1. diamond-cubic Ge [Fd-3m], +1.5% biaxial strain in the (001) plane, other dimensions held: Tersoff (force field) total energy per atom referenced to zero strain 5.611 meV atom⁻¹, average in-plane stress (σxx + σyy)/2 (tensile > 0) 2.563 GPa
2. ScAuGe [#186], under biaxial strain of -4.5% in the (0001) plane: DFT-PBEsol total energy per atom referenced to zero strain 69.33 meV atom⁻¹, average in-plane stress (σxx + σyy)/2 (tensile > 0) -13.94 GPa
3. rock-salt BaTe [Fm-3m], +1.5% uniaxial strain along [001], other dimensions held: PET-MAD-S 1.6 (machine-learned potential) total energy per atom referenced to zero strain 2.072 meV atom⁻¹, uniaxial tensile stress (negative in compression) 0.974 GPa
4. HfPtSi [#216], under biaxial strain of +0.75% in the (111) plane: rSCAN total energy per atom referenced to zero strain 2.049 meV atom⁻¹, average in-plane stress (σxx + σyy)/2 (tensile > 0) 2.366 GPa
5. Zr2N2S [#164], under biaxial strain of +2% in the (0001) plane: PET-MAD-S 1.6 (machine-learned potential) total energy per atom referenced to zero strain 12.31 meV atom⁻¹, average in-plane stress (σxx + σyy)/2 (tensile > 0) 6.546 GPa
6. carbon [#166], under biaxial strain of -2.4% in the (0001) plane: GFN1-xTB (tight binding) total energy per atom referenced to zero strain 49.62 meV atom⁻¹, average in-plane stress (σxx + σyy)/2 (tensile > 0) -40.65 GPa
7. L12 scandium trialuminide [#221], under biaxial strain of +0.8% in the (111) plane: PET-OMat-S (machine-learned potential) total energy per atom referenced to zero strain 1.116 meV atom⁻¹, average in-plane stress (σxx + σyy)/2 (tensile > 0) 1.297 GPa
8. Mg3ZnO4 [#139], under biaxial strain of +3.6% in the (001) plane: PET-OMAD-S+D3(BJ) (machine-learned potential) total energy per atom referenced to zero strain 21.79 meV atom⁻¹, average in-plane stress (σxx + σyy)/2 (tensile > 0) 9.521 GPa
9. alpha-titanium [#194], under biaxial strain of -2.4% in the (0001) plane: MEAM (force field) total energy per atom referenced to zero strain 13.18 meV atom⁻¹, average in-plane stress (σxx + σyy)/2 (tensile > 0) -5.247 GPa
10. zinc-blende GaSb [F-43m], +1.5% biaxial strain in the (110) plane, other dimensions held: LAK total energy per atom referenced to zero strain 5.114 meV atom⁻¹, average in-plane stress (σxx + σyy)/2 (tensile > 0) 1.627 GPa
11. zinc-blende ZnSe [#216], under biaxial strain of +1% in the (111) plane: LAK total energy per atom referenced to zero strain 2.375 meV atom⁻¹, average in-plane stress (σxx + σyy)/2 (tensile > 0) 1.622 GPa
12. Janus SnSSe [#156], +3% equibiaxial strain in (0001), other strain components zero: PBE+D3(BJ) total energy per atom referenced to zero strain 17.34 meV atom⁻¹, average in-plane stress (σxx + σyy)/2 (tensile > 0) 3.741 GPa